According to r2SCAN+rVV10, a C atom (in a molecule with no bond to the surface; bonded to 3 H and C; one of 3 alike) of intact adsorbed AsEt3 on SiO2(101) (α-cristobalite, single SiOH: 4.9 nm⁻²) (coverage 0.61 × 10¹⁴ cm⁻²) has a bond length C-H of 1.09 Å, a bond length C-C of 1.52 Å and a height above the adsorbate-free surface's top heavy atom of 1.7 Å.
According to r2SCAN+rVV10, a C atom (in C3H8HfN; bonded to 3 H and N) of the adsorbed product of the step O-H* + (O)2Hf(NEtMe)2* → (O)3Hf(NEtMe)* + HNEtMe (earlier: Hf(NEtMe)4 binds at O-H and loses NEtMe as HNEtMe, then the grafted group loses NEtMe as HNEtMe to another O-H) on hydroxylated monoclinic HfO2(001) surface (7.6 bridging OH/nm²) (coverage 0.95 × 10¹⁴ cm⁻²) (remark: the product may have lower forms) has a bond length C-H of 1.10 Å, a bond length C-N of 1.45 Å and a height above the adsorbate-free surface's top heavy atom of 3.6 Å.